PBEsol ΔSCF on r2SCAN+rVV10 geometries run on Si0.5Ge0.5(100)-(2×1), with one Cl on each dimer atom, C atom (in C6H16NSi; bonded to 3 H and C; one of 4 alike) of reacted SiH3(NiPr2) (split into C6H16ClNSi (with Cl from the slab, with no bond to the surface) and H (on Ge)), coverage 0.82 per nm² (remark: not checked against measurements; one random arrangement of the alloy; other products may be lower) finished: C 1s XPS chemical shift referenced to the C atom bonded to C and 3 H in the free SiH3(NiPr2) molecule = -0.72 eV
r2SCAN ΔSCF on r2SCAN+rVV10 geometries run on Si3N4(0001) (β phase, NH2: 6.0 nm⁻², NH: 6.0 nm⁻²), C atom (in C12H29N3Ta; bonded to 2 H, N and C; one of 4 alike) of the adsorbed product of the step N-H* + Ta(NtBu)(NEt2)3 → N-Ta(NtBu)(NEt2)2* + HNEt2, at a coverage of 0.67/nm² (remark: not checked against measurements; the product may have lower forms) finished: core-level C 1s binding-energy shift (relative to C bonded to 2 H, N and C in gaseous Ta(NtBu)(NEt2)3, a mean over 6 such atoms) = -0.82 eV, initial-state part of the C 1s shift (relative to C bonded to 2 H, N and C in gaseous Ta(NtBu)(NEt2)3, a mean over 6 such atoms) = -0.10 eV, final-state (screening) part of the C 1s shift (relative to C bonded to 2 H, N and C in gaseous Ta(NtBu)(NEt2)3, a mean over 6 such atoms) = -0.72 eV
r2SCAN ΔSCF on r2SCAN+rVV10 geometries run on hydroxylated α-cristobalite SiO2(101) (single silanols, 4.9 OH/nm²), C atom (in a molecule with no bond to the surface; bonded to 2 H, N and C; one of 4 alike) of intact adsorbed Zr(NEtMe)4, at a coverage of 0.61/nm² (remark: not checked against measurements; at best metastable, as a reacted form is lower) finished: ΔBE C 1s vs. C bonded to 2 H, N and C in Zr(NEtMe)4(g) = 0.17 eV, initial-state part of the C 1s shift (relative to C bonded to 2 H, N and C in gaseous Zr(NEtMe)4) = 0.68 eV, final-state (screening) part of the C 1s shift (relative to C bonded to 2 H, N and C in gaseous Zr(NEtMe)4) = -0.51 eV
CCSD(T) with a fixed core hole on r2SCAN+rVV10 geometries run on gaseous tert-butanol (tBuOH), C atom (bonded to 3 H and C; one of 3 alike), free molecule finished: C 1s CLS relative to C coordinated to 4 H in an isolated CH4 molecule = -0.28 eV
r2SCAN ΔSCF on r2SCAN+rVV10 geometries run on hydroxylated monoclinic HfO2 (-111) facet with 2.3 terminal OH and 2.3 μ-OH groups per nm², C atom (in a molecule with no bond to the surface; bonded to H, 2 C and Ru; one of 8 alike) of intact adsorbed Ru(EtCp)2, at a coverage of 0.76/nm² (remark: not checked against measurements) finished: core-level C 1s binding-energy shift (relative to C bonded to H, 2 C and Ru in gaseous Ru(EtCp)2, a mean over 8 such atoms) = -0.28 eV, initial-state part of the C 1s shift (relative to C bonded to H, 2 C and Ru in gaseous Ru(EtCp)2, a mean over 8 such atoms) = 0.53 eV, final-state (screening) part of the C 1s shift (relative to C bonded to H, 2 C and Ru in gaseous Ru(EtCp)2, a mean over 8 such atoms) = -0.81 eV
RPBE ΔSCF on r2SCAN+rVV10 geometries run on bare C54-TiSi2(001), C atom (bonded to 3 H and N; C-N 1.43 Å) of intact adsorbed W(NtBu)2(NMe2)2, coverage 0.64 per nm² (remark: not checked against measurements; the thin slab distorts; the surface is metastable, as it has a lower form; partly dissociated, with a bond stretched by over 18%; a bond of the surface opens) finished: core-level C 1s binding-energy shift (relative to C bonded to 3 H and N in gaseous W(NtBu)2(NMe2)2, after adding the adsorbate-free surface's work function) = -1.59 eV
RPBE ΔSCF on r2SCAN+rVV10 geometries run on bare Pt(111), C atom (bonded to H and 2 C, and to Pt of the surface; one of 5 alike) of intact adsorbed aniline, coverage 0.94 per nm² (remark: not checked against measurements) finished: core-level C 1s binding-energy shift (relative to C bonded to H and 2 C in gaseous aniline, a mean over 5 such atoms, after adding the adsorbate-free surface's work function) = 0.19 eV
HSE06 ΔSCF on r2SCAN geometries run on monoclinic ZrO2 (space group P21/c), C on O's site next to Ga on Zr's site, charge -3, on the O site with 4 Zr at 2.15 to 2.27 Å, atom: C with 1 Ga at 1.95 Å and 3 Zr at 2.18 to 2.21 Å, part of the defect (remark: such values missed their lab check) finished: ΔE_B(C 1s) relative to C_i (q = +4) = -12.27 eV
PBEsol ΔSCF on r2SCAN geometries run on 4H-SiC, Ga_Si-S_C associate, 4H polytype, charge +1, on the Si site with 4 C at 1.89 to 1.90 Å and the C site with 4 Si at 1.89 Å, atom: C with 3 Si at 1.85 to 1.86 Å and 1 Ga at 1.95 Å, 1.9 Å from the defect (remark: such values missed their lab check) finished: C 1s XPS chemical shift vs. the equivalent site in the defect-free crystal = -0.01 eV, C 1s core-level shift with respect to the site-averaged pristine bulk value = 0.02 eV
r2SCAN ΔSCF on r2SCAN+rVV10 geometries run on clean TiN(100), C atom (bonded to H, 2 C and Mg; one of 6 alike) of intact adsorbed MgCp2, at a coverage of 0.86/nm² (remark: not checked against measurements; partly dissociated, with a bond stretched by over 18%; the hole is probably overscreened in this small cell; a charge-transfer final state, so the main line may lie higher) finished: core-level C 1s binding-energy shift (relative to C bonded to H, 2 C and Mg in gaseous MgCp2, after adding the adsorbate-free surface's work function) = -1.85 eV, final-state (screening) part of the C 1s shift (relative to C bonded to H, 2 C and Mg in gaseous MgCp2, after adding the adsorbate-free surface's work function) = -1.92 eV
r2SCAN ΔSCF on r2SCAN+rVV10 geometries run on AlN(0001) surface with three F atoms per four surface Al atoms, C atom (bonded to H and 2 C; C-C 1.41 Å; one of 4 alike) of intact adsorbed aniline, at a coverage of 1.00/nm² (remark: not checked against measurements; the slab has an unscreened polarization field; a bond of the surface opens) finished: C 1s BE shift vs. C bound to H and 2 C in aniline vapor, averaged over 4 such atoms = 1.23 eV, initial-state part of the C 1s shift (relative to C bonded to H and 2 C in gaseous aniline, a mean over 4 such atoms) = 2.45 eV, final-state (screening) part of the C 1s shift (relative to C bonded to H and 2 C in gaseous aniline, a mean over 4 such atoms) = -1.22 eV
RPBE ΔSCF on r2SCAN+rVV10 geometries run on NiSi(010) (clean surface, Pnma indexing, b = shortest axis), C atom (bonded to 3 H and Al; one of 2 alike) of intact adsorbed AlHMe2, at a coverage of 0.89/nm² (remark: not checked against measurements; the thin slab distorts; the surface is metastable, as it has a lower form; partly dissociated, with a bond stretched by over 18%; at best metastable, as a reacted form is lower) finished: core-level C 1s binding-energy shift (relative to C bonded to 3 H and Al in gaseous AlHMe2, after adding the adsorbate-free surface's work function) = -1.83 eV